compound & case & theory & remark & nuclear quadrupole coupling constant C_Q of ¹⁷O [MHz] \\
\hline
low-density non-crystalline InGaZnO$_4$ (mass density 5.53 g/cm³) & O atom (bonded to 1 In, 1 Ga and 2 Zn; 2.69 Å from the defect) at an O vacancy (charge +2; the missing O was bonded to 1 In, 1 Ga and 1 Zn; nearest metals Ga at 1.8 Å, Zn at 1.8 Å, In at 2.2 Å, Zn at 2.8 Å and Zn at 3.3 Å) & LAK on r²SCAN geometries & such values missed their lab check; a learned potential made the glass & -2.98 \\